Simulation summary

We ran DFT-PBEsol on Sn2SiGeO8 (Immm) (remark: doubtful: it includes the strain energy of another functional's geometry) and found that its SnGeO4–SnSiO4 mixing energy (Cmmm endmembers as reference) is 2.839 meV per atom.